Relaxed structures from a DFT study of Na on Zn's site at the Zn core of the 30° Shockley partial in ZnTe (F-43m)

They can include metastable forms and reference structures, such as a clean host or a free molecule. Learned potentials proposed many of the starting structures, and made any amorphous part.

The defect in the dipole's cell (NaTe288Zn287, charge +1), relaxed in r2SCAN:
576
Lattice="23.1802 -21.2111 1.0321 21.8721 21.2111 -1.1864 0 0 17.2967" pbc="T T T"
Zn 14.38 11.042 -0.481
Zn 29.39 11.039 -0.51
Te 14.396 13.714 -0.502
Te 29.381 13.668 -0.476
Te 16.927 6.597 -0.398
Zn 19.429 7.479 -0.352
Zn 26.935 7.506 -0.392
Te 19.412 10.129 -0.388
Te 26.907 10.144 -0.419
Zn 21.911 11.015 -0.374
Te 21.924 13.664 -0.357
Zn 16.921 14.554 -0.384
Zn 24.42 14.554 -0.377
Zn 24.524 3.971 -0.251
Te 24.454 6.612 -0.338
Te 24.467 17.202 -0.304
Zn 19.497 18.104 -0.273
Zn 22.219 0.44 -0.078
Te 27.196 -0.459 -0.043
Zn 29.628 0.496 -0.038
Zn 27.412 -3.109 0.147
Te 17.415 -3.981 0.15
Te 32.571 -3.909 0.27
Zn 12.44 -3.141 0.341
Te 15.001 -7.514 0.353
Zn 32.558 -6.592 0.36
Zn 10.002 -6.68 0.587
Zn 35.1 -3.023 0.611
Te 9.981 -4.061 0.655
Te 40.162 -4.009 0.713
Zn 5.089 -3.111 0.833
Te 35.29 -0.381 0.824
Te 42.864 -0.455 0.913
Zn 40.382 0.446 0.9
Te 5.214 -0.456 0.995
Zn 2.754 0.469 1.046
Te 40.588 3.099 1.181
Zn 5.516 3.989 1.296
Zn 35.713 4.162 1.357
Te 35.667 6.764 1.447
Zn 8.105 7.489 1.48
Zn 33.154 0.71 1.616
Te 10.696 3.004 1.577
Te 30.649 10.192 1.643
Te 33.204 3.286 1.679
Zn 13.18 3.94 1.719
Te 13.158 6.598 1.665
Zn 15.659 7.489 1.745
Zn 30.66 7.57 1.651
Te 15.647 10.148 1.693
Zn 28.15 14.553 1.705
Te 20.7 6.607 1.821
Te 28.195 6.639 1.771
Zn 23.192 7.491 1.821
Te 23.165 10.136 1.788
Zn 18.155 11.015 1.767
Zn 25.657 11.024 1.752
Te 18.176 13.668 1.776
Te 25.658 13.667 1.775
Zn 20.68 14.554 1.808
Te 18.276 3.079 1.87
Te 25.78 3.083 1.926
Zn 20.769 3.961 1.905
Zn 28.234 4.005 1.859
Te 20.742 17.204 1.877
Zn 23.245 18.106 1.873
Te 15.984 -0.464 2.082
Te 23.475 -0.453 2.105
Te 30.925 -0.438 2.14
Zn 11.158 0.376 2.058
Zn 18.461 0.439 2.058
Zn 25.944 0.445 2.103
Te 26.172 -18.099 2.289
Zn 21.201 -17.209 2.317
Te 21.156 -3.972 2.266
Te 28.718 -3.97 2.331
Zn 16.155 -3.103 2.306
Zn 23.644 -3.098 2.259
Te 21.265 -14.561 2.395
Te 28.761 -14.57 2.408
Zn 23.763 -13.677 2.379
Te 23.778 -11.026 2.396
Zn 26.281 -10.153 2.416
Zn 18.782 -10.133 2.435
Te 18.743 -7.493 2.406
Te 26.263 -7.497 2.375
Zn 21.233 -6.618 2.357
Zn 28.769 -6.634 2.426
Zn 31.229 -3.108 2.378
Zn 16.309 -13.634 2.49
Te 31.303 -11.056 2.499
Te 16.288 -11.003 2.522
Te 33.824 -7.495 2.543
Zn 13.748 -6.663 2.529
Te 13.702 -4.034 2.473
Zn 33.809 -10.17 2.6
Zn 11.278 -10.167 2.689
Te 11.263 -7.542 2.722
Zn 36.344 -6.635 2.705
Te 36.393 -3.972 2.745
Zn 8.788 -3.12 2.856
Zn 38.928 -3.099 2.872
Te 6.303 -4.018 2.97
Te 8.85 -0.485 3.043
Zn 36.633 0.518 2.968
Te 39.087 -0.44 3.055
Zn 44.117 0.455 3.081
Te 1.541 -0.45 3.209
Zn 6.434 0.506 3.157
Zn 39.363 4.005 3.346
Te 6.784 3.122 3.46
Te 36.859 3.13 3.478
Zn 9.355 3.965 3.637
Zn 34.419 7.593 3.628
Te 9.355 6.616 3.667
Zn 31.905 4.116 3.84
Te 31.924 6.725 3.802
Zn 11.876 7.47 3.806
Te 11.884 10.141 3.751
Zn 29.395 11.038 3.827
Te 14.417 13.676 3.842
Te 14.511 3.073 3.922
Te 16.934 6.614 3.926
Zn 26.936 7.509 3.939
Te 19.414 10.137 3.935
Te 26.909 10.146 3.909
Zn 14.393 11.015 3.853
Zn 21.912 11.02 3.949
Te 29.389 13.671 3.853
Zn 16.929 14.552 3.936
Zn 24.421 14.559 3.946
Te 29.495 3.119 4.029
Zn 17.005 3.967 4.014
Te 24.454 6.612 3.989
Zn 19.436 7.489 3.975
Te 21.924 13.669 3.966
Te 24.472 17.208 4.021
Zn 19.509 18.098 4.047
Te 22.041 3.08 4.086
Zn 24.521 3.971 4.079
Te 19.727 -0.448 4.243
Zn 22.207 0.44 4.245
Te 12.374 -0.502 4.338
Te 27.217 -0.455 4.282
Zn 14.804 0.458 4.257
Zn 29.656 0.496 4.281
Te 24.924 -3.975 4.435
Zn 19.888 -3.091 4.415
Te 22.433 -18.107 4.469
Zn 24.937 -17.21 4.462
Te 25.009 -14.561 4.538
Te 22.493 -7.499 4.522
Zn 24.991 -6.627 4.526
Te 17.411 -3.981 4.475
Zn 27.423 -3.106 4.469
Te 17.525 -14.561 4.63
Zn 20.02 -13.675 4.561
Zn 27.52 -13.688 4.575
Te 20.024 -11.028 4.589
Te 27.542 -11.031 4.584
Zn 22.52 -10.148 4.556
Te 30.057 -7.496 4.603
Zn 17.483 -6.623 4.569
Te 32.581 -3.907 4.585
Zn 12.45 -3.126 4.628
Zn 30.056 -10.169 4.657
Zn 15.033 -10.148 4.698
Te 15.001 -7.516 4.686
Zn 32.565 -6.595 4.681
Te 12.531 -10.999 4.845
Zn 10.016 -6.689 4.907
Zn 35.133 -3.117 4.909
Te 10.008 -4.064 4.965
Te 40.172 -4.004 5.032
Zn 5.096 -3.103 5.151
Te 42.841 -0.456 5.215
Te 35.368 -0.433 5.152
Zn 40.368 0.454 5.235
Te 5.265 -0.45 5.331
Zn 10.084 0.385 5.322
Zn 2.786 0.462 5.39
Te 40.564 3.098 5.502
Zn 5.532 3.983 5.631
Zn 35.707 4.083 5.673
Te 35.678 6.7 5.749
Te 10.585 2.999 5.798
Zn 8.115 7.467 5.842
Zn 33.192 0.709 5.882
Te 33.199 3.269 5.985
Zn 13.141 3.858 6.028
Te 13.129 6.542 5.986
Zn 30.67 7.542 5.995
Te 15.643 10.114 6.026
Te 30.652 10.172 5.977
Zn 28.145 14.551 6.029
Te 20.701 6.609 6.146
Te 28.195 6.634 6.101
Zn 15.635 7.451 6.073
Zn 23.192 7.493 6.146
Te 23.163 10.137 6.111
Zn 18.147 11.004 6.092
Zn 25.654 11.023 6.077
Te 18.172 13.661 6.101
Te 25.654 13.665 6.098
Zn 20.677 14.548 6.133
Te 18.285 3.082 6.201
Zn 20.775 3.965 6.235
Zn 28.242 4.002 6.189
Te 20.737 17.2 6.203
Zn 23.24 18.103 6.196
Te 25.785 3.08 6.252
Te 16.024 -0.465 6.433
Te 23.477 -0.453 6.424
Te 30.974 -0.447 6.447
Zn 18.489 0.444 6.399
Zn 25.952 0.44 6.426
Te 26.184 -18.104 6.618
Zn 21.19 -17.212 6.634
Te 21.153 -3.976 6.586
Zn 16.148 -3.111 6.633
Zn 23.641 -3.098 6.578
Te 21.254 -14.565 6.716
Te 28.767 -14.576 6.745
Zn 23.755 -13.679 6.698
Te 23.773 -11.028 6.718
Zn 26.276 -10.153 6.736
Te 18.739 -7.502 6.728
Te 26.264 -7.498 6.697
Zn 21.23 -6.623 6.678
Zn 28.771 -6.632 6.746
Te 28.729 -3.968 6.653
Zn 31.248 -3.121 6.708
Zn 16.308 -13.66 6.809
Te 31.305 -11.07 6.838
Te 16.286 -11.026 6.843
Zn 18.778 -10.144 6.756
Te 13.687 -4.016 6.797
Zn 33.806 -10.173 6.927
Te 33.821 -7.498 6.869
Zn 13.742 -6.646 6.853
Zn 11.273 -10.16 7.028
Zn 36.345 -6.661 7.03
Te 11.258 -7.535 7.059
Te 36.403 -3.998 7.071
Zn 8.786 -3.152 7.141
Zn 38.934 -3.118 7.198
Te 6.296 -4.023 7.293
Zn 36.697 0.526 7.296
Te 8.953 -0.566 7.427
Te 39.124 -0.459 7.39
Zn 44.084 0.455 7.396
Te 1.508 -0.452 7.517
Zn 6.515 0.438 7.533
Zn 39.362 4.008 7.684
Te 6.786 3.071 7.799
Te 36.865 3.126 7.814
Zn 34.43 7.541 7.942
Zn 9.364 3.825 7.987
Te 9.37 6.523 8.01
Te 31.941 6.657 8.136
Zn 11.868 7.449 8.126
Te 11.879 10.121 8.07
Zn 29.388 11.036 8.144
Te 14.472 3.043 8.246
Zn 31.944 4.028 8.221
Te 26.903 10.143 8.234
Zn 14.389 11 8.178
Te 14.416 13.661 8.169
Te 29.379 13.666 8.175
Zn 16.973 3.944 8.332
Te 16.924 6.597 8.253
Te 24.451 6.611 8.313
Zn 19.426 7.479 8.296
Zn 26.932 7.505 8.265
Te 19.409 10.129 8.259
Zn 21.908 11.015 8.274
Te 21.921 13.664 8.291
Zn 16.927 14.544 8.264
Zn 24.418 14.555 8.27
Te 24.466 17.203 8.343
Te 22.047 3.079 8.412
Te 29.505 3.1 8.355
Zn 24.526 3.97 8.403
Zn 19.507 18.095 8.377
Zn 14.69 0.405 8.539
Te 12.246 -0.576 8.585
Te 19.743 -0.453 8.576
Te 27.239 -0.46 8.598
Zn 22.218 0.438 8.571
Zn 29.694 0.481 8.596
Zn 19.89 -3.098 8.739
Te 22.417 -18.109 8.787
Zn 24.926 -17.211 8.777
Te 22.489 -7.503 8.845
Zn 24.987 -6.632 8.847
Te 17.412 -3.987 8.799
Te 24.917 -3.98 8.754
Zn 27.414 -3.111 8.784
Te 24.997 -14.562 8.857
Zn 20.021 -13.677 8.889
Zn 27.507 -13.684 8.894
Te 20.021 -11.031 8.913
Te 27.535 -11.028 8.905
Zn 22.518 -10.152 8.88
Te 30.054 -7.49 8.925
Zn 17.48 -6.631 8.893
Te 32.589 -3.907 8.918
Te 17.525 -14.564 8.959
Zn 15.03 -10.164 9.017
Zn 30.048 -10.157 8.975
Te 14.998 -7.528 9.002
Zn 32.565 -6.592 9.008
Zn 12.438 -3.142 8.991
Te 12.535 -11.042 9.16
Zn 9.998 -6.679 9.241
Zn 35.155 -3.11 9.226
Te 9.979 -4.06 9.306
Te 40.167 -4.011 9.364
Te 35.411 -0.446 9.384
Zn 5.088 -3.11 9.48
Te 5.213 -0.455 9.639
Te 42.845 -0.459 9.553
Zn 40.367 0.444 9.6
Zn 2.752 0.468 9.686
Te 40.563 3.09 9.834
Zn 5.513 3.986 9.943
Zn 35.679 4.043 10.045
Te 35.678 6.666 10.079
Zn 8.102 7.481 10.127
Te 10.695 3.003 10.226
Te 13.156 6.596 10.315
Zn 30.667 7.546 10.292
Te 30.651 10.172 10.288
Te 33.22 3.125 10.365
Zn 13.179 3.938 10.368
Te 28.198 6.625 10.42
Zn 15.659 7.482 10.402
Te 15.648 10.14 10.361
Te 23.161 10.137 10.436
Zn 18.155 11.012 10.416
Zn 25.652 11.026 10.4
Te 18.178 13.664 10.427
Te 25.655 13.669 10.423
Zn 28.146 14.556 10.352
Te 18.273 3.078 10.519
Zn 28.253 3.989 10.517
Te 20.696 6.606 10.469
Zn 23.188 7.491 10.47
Zn 20.682 14.552 10.458
Te 20.744 17.202 10.528
Zn 23.247 18.107 10.52
Te 25.791 3.077 10.573
Zn 20.766 3.96 10.553
Te 15.981 -0.467 10.73
Te 23.483 -0.456 10.746
Zn 11.156 0.376 10.707
Zn 18.459 0.437 10.705
Zn 25.957 0.437 10.734
Zn 33.365 0.51 10.717
Te 30.962 -0.47 10.772
Te 26.167 -18.101 10.934
Te 21.154 -3.979 10.911
Zn 23.642 -3.102 10.902
Zn 21.191 -17.217 10.963
Te 21.251 -14.57 11.043
Zn 23.753 -13.686 11.026
Te 23.767 -11.035 11.043
Te 26.25 -7.51 11.021
Zn 21.228 -6.626 11.003
Te 28.696 -3.991 10.97
Zn 16.153 -3.106 10.954
Zn 31.2 -3.131 11.018
Te 28.757 -14.575 11.055
Zn 16.303 -13.672 11.141
Te 31.299 -11.066 11.147
Zn 18.773 -10.151 11.082
Zn 26.271 -10.164 11.062
Te 18.738 -7.507 11.052
Zn 28.756 -6.652 11.068
Te 13.7 -4.039 11.121
Te 16.281 -11.036 11.168
Zn 33.806 -10.186 11.245
Te 33.815 -7.515 11.192
Zn 13.745 -6.669 11.175
Zn 11.276 -10.177 11.335
Te 11.261 -7.551 11.37
Zn 36.341 -6.678 11.356
Te 36.395 -4.018 11.39
Zn 8.786 -3.117 11.505
Zn 38.931 -3.13 11.537
Te 6.3 -4.015 11.618
Zn 36.718 0.496 11.574
Te 8.848 -0.483 11.692
Zn 44.121 0.456 11.722
Te 39.128 -0.476 11.764
Te 1.544 -0.45 11.848
Zn 6.432 0.507 11.804
Zn 39.374 3.995 12.029
Te 6.782 3.122 12.107
Te 36.88 3.093 12.176
Zn 9.355 3.965 12.286
Te 9.355 6.615 12.316
Zn 34.428 7.56 12.252
Te 31.932 6.7 12.441
Te 11.882 10.141 12.401
Zn 31.948 4.086 12.485
Zn 11.876 7.47 12.456
Zn 14.386 11.026 12.514
Zn 29.392 11.04 12.461
Te 14.408 13.691 12.511
Te 29.387 13.672 12.495
Te 14.51 3.072 12.571
Te 16.934 6.612 12.581
Te 24.453 6.61 12.633
Zn 19.435 7.489 12.624
Zn 26.934 7.506 12.58
Te 19.413 10.137 12.585
Te 26.907 10.145 12.553
Zn 21.912 11.021 12.599
Te 21.924 13.67 12.617
Zn 16.93 14.542 12.589
Zn 24.42 14.561 12.595
Te 22.041 3.078 12.731
Te 29.522 3.095 12.679
Zn 17.004 3.965 12.664
Zn 24.521 3.968 12.72
Te 24.47 17.21 12.67
Zn 19.508 18.096 12.699
Te 19.729 -0.451 12.888
Te 27.214 -0.463 12.921
Zn 22.209 0.437 12.885
Zn 14.803 0.457 12.905
Zn 29.663 0.458 12.892
Te 12.373 -0.502 12.987
Te 22.422 -18.107 13.115
Zn 24.929 -17.215 13.107
Te 17.411 -3.984 13.121
Te 24.916 -3.981 13.081
Zn 19.889 -3.094 13.061
Zn 27.412 -3.113 13.11
Te 34.685 -0.507 13.083
Te 25.001 -14.567 13.184
Zn 20.018 -13.679 13.217
Zn 27.513 -13.701 13.222
Te 20.019 -11.032 13.238
Te 27.527 -11.047 13.232
Zn 22.516 -10.153 13.205
Te 22.487 -7.504 13.17
Zn 17.482 -6.627 13.214
Zn 24.985 -6.633 13.173
Te 32.479 -4.004 13.231
Te 17.524 -14.571 13.289
Zn 15.032 -10.157 13.34
Zn 30.04 -10.198 13.306
Te 15.001 -7.524 13.329
Te 30.02 -7.535 13.251
Zn 32.524 -6.668 13.335
Zn 12.45 -3.127 13.274
Te 12.535 -11.026 13.479
Zn 34.994 -3.182 13.464
Zn 10.014 -6.688 13.551
Te 10.007 -4.064 13.612
Te 40.176 -4.021 13.69
Zn 5.094 -3.101 13.8
Te 42.884 -0.462 13.861
Te 5.264 -0.448 13.978
Zn 10.083 0.386 13.971
Zn 40.422 0.442 13.98
Zn 2.785 0.463 14.036
Te 40.574 3.104 14.181
Zn 5.531 3.983 14.279
Te 10.585 3 14.447
Zn 35.775 4.106 14.434
Te 35.682 6.719 14.393
Zn 8.117 7.469 14.491
Zn 33.045 0.777 14.575
Te 13.129 6.546 14.637
Zn 30.664 7.557 14.613
Te 30.651 10.183 14.61
Te 33.224 3.311 14.678
Zn 13.141 3.861 14.677
Te 28.196 6.631 14.739
Zn 15.633 7.458 14.725
Te 15.641 10.123 14.681
Zn 18.149 11.005 14.743
Zn 25.656 11.023 14.722
Te 25.655 13.666 14.746
Zn 28.146 14.551 14.674
Te 18.286 3.08 14.849
Zn 28.244 3.996 14.818
Te 20.703 6.608 14.794
Zn 23.194 7.492 14.792
Te 23.165 10.136 14.759
Te 18.173 13.659 14.756
Zn 20.676 14.55 14.784
Zn 23.239 18.103 14.847
Te 25.784 3.08 14.892
Zn 20.776 3.964 14.88
Te 20.737 17.2 14.856
Zn 18.492 0.442 15.045
Te 16.026 -0.464 15.08
Te 23.472 -0.453 15.068
Te 30.895 -0.468 15.132
Zn 25.944 0.441 15.06
Te 21.154 -3.974 15.234
Zn 23.642 -3.098 15.227
Te 26.182 -18.103 15.263
Zn 21.188 -17.209 15.291
Zn 23.757 -13.678 15.348
Te 26.253 -7.503 15.346
Zn 21.231 -6.62 15.327
Te 28.701 -3.979 15.304
Zn 16.15 -3.111 15.279
Te 21.26 -14.561 15.368
Te 28.767 -14.576 15.393
Te 23.771 -11.028 15.367
Zn 26.274 -10.157 15.385
Zn 18.781 -10.137 15.405
Te 18.741 -7.496 15.376
Zn 28.758 -6.642 15.396
Te 13.688 -4.016 15.442
Zn 31.219 -3.143 15.368
Na 36.421 0.505 15.388
Zn 16.314 -13.646 15.466
Te 31.308 -11.068 15.487
Te 16.288 -11.013 15.49
Te 33.823 -7.489 15.52
Zn 13.744 -6.646 15.495
Zn 33.811 -10.165 15.578
Zn 11.276 -10.162 15.657
Te 11.26 -7.535 15.698
Zn 36.321 -6.542 15.662
Te 36.351 -3.852 15.682
Zn 8.786 -3.151 15.788
Zn 38.97 -3.049 15.842
Te 6.296 -4.022 15.94
Te 8.95 -0.565 16.076
Te 39.14 -0.448 16.051
Zn 44.1 0.453 16.054
Te 1.523 -0.452 16.17
Zn 6.513 0.44 16.182
Te 6.786 3.073 16.448
Zn 39.362 4.072 16.359
Te 36.92 3.197 16.557
Zn 9.364 3.828 16.636
Zn 34.432 7.575 16.58
Te 9.372 6.528 16.661
Te 11.88 10.132 16.722
Zn 31.902 4.119 16.848
Te 31.926 6.728 16.771
Zn 11.87 7.458 16.776
Te 14.473 3.043 16.894
Te 29.491 3.117 16.999
Zn 16.975 3.943 16.979
Te 22.047 3.08 17.058
Te 12.249 -0.575 17.231
Te 19.744 -0.45 17.224
Zn 14.693 0.405 17.186
Te 22.427 -18.108 17.437
Zn 24.93 -17.21 17.426
Te 24.916 -3.976 17.408
Zn 19.893 -3.094 17.388
Te 25.003 -14.56 17.506
Zn 27.51 -13.681 17.543
Zn 20.043 -13.648 17.541
Zn 22.529 -10.139 17.531
Te 22.494 -7.492 17.496
Zn 17.484 -6.623 17.541
Zn 24.991 -6.627 17.5
Te 17.552 -14.508 17.614
Te 20.034 -11.007 17.563
Te 27.537 -11.026 17.554
Zn 30.048 -10.155 17.623
Te 30.05 -7.489 17.574
Zn 15.034 -10.147 17.664
Te 12.535 -11.011 17.801
